Simulation summary

| compound | functional | result |
|---|---|---|
| P substituting for Ge in plane 2 (site 3, 1 Ge and 3 Si neighbors) at the a-Ti₀.₃₃(Si,Ge)0.67/Si₀.₅Ge₀.₅ interface, sample 3 | HSE06 with spin–orbit coupling | energy change on segregation from the bulk -0.95 eV; ΔSBH for electrons -0.620 eV |
| O/Mo(110) after exposure to 10 L of O₂ at 300 K | the mean of r²SCAN and BEEF-vdW | incremental adsorption energy per atom for the last O atoms -3.62 eV; average O adsorption energy -3.93 eV |
| O/Pd(111) after exposure to 1 L of O₂ at 700 K | kinetic Monte Carlo on BEEF-vdW (VASP) | coverage of adsorbed oxygen 0.00 ML |
| Si-site As at the junction of amorphous Ti₀.₅₀Si₀.₅₀ with Si (sample no. 15, layer 2, site no. 4, local environment: 1 Ti, 4 Si) | HSE06 with spin–orbit coupling | energy change on segregation from the bulk -0.57 eV; ΔSBH for electrons -0.320 eV |
| P-on-Si defect in atomic layer 3 (site 1, next to 4 Si atoms) of the Si/amorphous Pt₀.₅₀Si₀.₅₀ junction, sample 2 | a tunnelling model on HSE06 with spin–orbit coupling | common logarithm of the specific contact resistance ρc in Ω·cm² -9.20 |
| Sn in a void of the film (site 1, with 1 Ti and 8 Si as neighbours) at a contact of amorphous Ti0.50Si0.50 on Si, sample 1 | HSE06 with spin–orbit coupling | energy change on segregation from the bulk 0 eV; ΔSBH for electrons -0.002 eV |
| Se hopping along Si⁰-Si²⁺-O at a Si(110)/SiO2 interface, model C (entry 10: Si-Si 2.40 Å, Si-O-Si 135°) | HSE06 (CP2K, on relaxed structures, auxiliary basis: admm-tz2p, force limit: 0.02, mesh basis: TZV2P) | migration energy 1.73 eV |
| S hopping along Si²⁺-O-Si³⁺ at a Si(111)/SiO2 interface, model A (across 12: Si-O-Si 135°) | r²SCAN (VASP, on a learned potential's structure, repeats: 2x1x1) | reaction energy of the hop 0.210 eV |
| Σ17(334) boundary in molybdenum whose large-volume host atom is replaced by sulfur and whose small-volume host atom is replaced by carbon | r²SCAN (CP2K, on a learned potential's structure, mesh ang: 28, transmission mesh ang: 130) | specific resistance AR 1.089 fΩ m² |
| O on a monolayer Os skin over an Ir interlayer on Os(0001) | the mean of r²SCAN and BEEF-vdW | differential Ead of O (θ from 1/2 to 1 ML) -1.56 eV; energy change on swapping the surface and subsurface layers under oxygen 0.044 eV atom⁻¹ |
| Si hopping along B(for Si⁰)-Si²⁺-O at a Si(110)/SiO2 interface, model D (entry 25: Si-Si 2.35 Å, Si-O-Si 134°) | r²SCAN (VASP, on a learned potential's structure, cutoff ev: 600, mesh: 3) | reaction energy of the hop 1.45 eV |
| Ga-on-Si defect in atomic layer 3 (site 1, next to 4 Si atoms) of the Si/amorphous Ti₀.₃₃Si₀.₆₇ junction, sample 2 | HSE06 with spin–orbit coupling | energy change on segregation from the bulk -0.54 eV; ΔSBH for electrons 0.474 eV |
| (510) Σ13 coincidence-site-lattice boundary of molybdenum with an interstitial oxygen atom in hole 1 | r²SCAN | segregation energy per point defect -2.24 eV; grain boundary energy (GBE) 0.54 J/m^2; excess volume 0.315 Å |
| oxygen on Rh(111), after 30 L of O2 at 400 K | kinetic Monte Carlo on r²SCAN (VASP) | coverage of adsorbed oxygen 0.38 ML |
| the insertion of GaCl into H3C-SiH3 | ωB97M-V (Psi4) | E(products) − E(reactants) 12.05 kJ/mol |
| Se migration along Ge-Si²⁺-O with Ge substituting for Si⁰ at the Si(001)/SiO₂ interface under -1.5% strain (model B, entry 21, Si-Si bond length 2.35 Å, Si-O-Si angle 142°) | r²SCAN (VASP, relaxed, arrangements: 3) | reaction energy of the hop 2.42 eV |
| O adsorbed on monolayer Rh on Os(0001) under +3% strain | the mean of r²SCAN and BEEF-vdW | adsorption energy of atomic oxygen at 1/4 monolayer coverage -1.88 eV; adsorption energy E_ads of the O added between 1/4 and 1/2 ML -1.43 eV; differential Ead of O (θ from 1/2 to 1 ML) -1.00 eV; Δφ(θ = 1/4 ML) 0.43 eV; perpendicular O vibrational frequency at 1/4 ML 409 1/cm; energy change on swapping the surface and subsurface layers under oxygen 0.15 eV atom⁻¹ |
| a (11-23) grain boundary in Ru with C in hole 1 and S in hole 2 and its roomy atom taken out and C for its tight atom | r²SCAN (CP2K, on a learned potential's structure, mesh ang: 28, transmission mesh ang: 130) | specific resistance AR 0.843 fΩ m² |
| Σ3(112) grain boundary of tungsten with solute N in interstice 1 | r²SCAN | segregation energy per point defect -2.01 eV; grain boundary energy (GBE) -1.78 J/m^2; excess volume 0.490 Å; specific resistance AR 1.358 fΩ m² |
| Ru (112̄2) GB + O interstitial (site #3) | HSE06 (our DFT code, on a learned potential's structure, coarse mesh) | segregation energy per point defect -0.18 eV |
| Si⁴⁺–O–Si⁴⁺ diffusion path of gallium across site 1 (Si–O–Si = 119°) in a-SiO₂ structure A | HSE06 (CP2K, on relaxed structures, arrangements: 3, mesh: 1, spin orbit: False) | reaction energy of the hop -0.250 eV |
| phosphorus migrating along Si⁰-Si²⁺-O (entry 30, with 2.35 Å Si-Si bond and 138° Si-O-Si angle) at the model E interface between (110) silicon and SiO₂ | HSE | formation energy with respect to the atom in crystalline silicon 4.82 eV; reaction energy of the hop -2.39 eV; migration energy 0 eV |
| Se_Si at the a-Ti₀.₅₀(Si,Ge)0.50/Si₀.₅Ge₀.₅ contact (wide sample 5, layer 5, site 4, nearest neighbors: 4 Si) | HSE06 with spin–orbit coupling | energy change on segregation from the bulk -0.64 eV; ΔSBH for electrons -0.662 eV |
| oxygen adlayer on Sc(0001) | the mean of r²SCAN and BEEF-vdW | adsorption energy of atomic oxygen at 1/4 monolayer coverage -6.50 eV; adsorption energy E_ads of the O added between 1/4 and 1/2 ML -6.46 eV; differential Ead of O (θ from 1/2 to 1 ML) -6.43 eV; perpendicular O vibrational frequency at 1/4 ML 283 1/cm; energy change on swapping the surface and subsurface layers under oxygen 0.00 eV atom⁻¹ |
| Sb substituting for Si in atomic plane 4 of the interface between amorphous Ti₀.₅₀(Si,Ge)0.50 and Si₀.₅Ge₀.₅ (site 1, coordinated by 3 Ge and 1 Si, sample 7) | r²SCAN | dopant-induced volume change 8.83 Å³; residual energy after dopant removal 1e-05 eV; absolute residual ΔV after dopant removal 0.065 Å³ |
| Σ5(310) GB in Cu with interstitial S at site 1 | r²SCAN (VASP, on a learned potential's structure, cutoff ev: 450, mesh ang: 32) | segregation energy per point defect -0.73 eV |
| reaction in which BF inserts into the bond between H₃Si and GeH₃ | CCSD(T) at the basis limit | E(TS) − E(separated reactants) for insertion 108.35 kJ/mol; E(products) − E(reactants) -133.38 kJ/mol; singlet–triplet gap of the inserting species 352.78 kJ/mol |
| As for Si in plane 4 (site 1, with 4 Si as neighbours) at a contact of amorphous Mo0.33Si0.67 on Si, sample 1 | r²SCAN (our DFT code, on VASP's structure, cells: 2) | energy change on segregation from the bulk -0.52 eV; ΔSBH for electrons -0.648 eV |
| Σ = 11 (113) boundary in copper with carbon on the large-volume substitutional site and the small-volume site vacant in a supercell 3 times the base cell | r²SCAN | excess volume 0.663 Å; specific resistance AR 0.49 fΩ m² |
| Si⁴⁺–O–Si⁴⁺ diffusion path of arsenic across site 1 (Si–O–Si = 119°) in a-SiO₂ structure A | HSE | migration energy 0.52 eV |
| (134) Σ13 coincidence-site-lattice boundary of copper with an interstitial oxygen atom in hole 1 | r²SCAN (CP2K, on a learned potential's structure, f shell: True, mesh ang: 28, transmission mesh ang: 130) | specific resistance AR 0.549 fΩ m² |
| As migration along Se–O–Si⁴⁺ (Se on a Si³⁺ site) at the Si(110)/SiO₂ interface (model A, across bridge 6, Si–O–Si angle 131°) | HSE | formation energy with respect to the atom in crystalline silicon 0.85 eV; reaction energy of the hop -1.22 eV; migration energy 0 eV |